Computed values

ZB GaAs, wavelength: 850, thickness: 600, diameter: 5, bias: 1.2, gap: G0W0, bands: hse06 by G0W0 from r2SCAN, with r2SCAN's spin-orbit correction => theoretical absorber energy bandgap (E<sub>g</sub>) in the photodiode 1.37 eV
Li4MgZr15N20 in Pm by r2SCAN meta-GGA => smallest principal value of ħω_p 2.70 eV, ratio of the two largest principal plasma energies (smaller/larger) 0.72, total solar absorptance of a smooth, flat surface 55 %, luminous transmittance in daylight (10 nm film) 79 %, plasmonic FOM (−Re ε/Im ε) at 633 nm 0.00, reflectance R at λ = 633 nm 12 %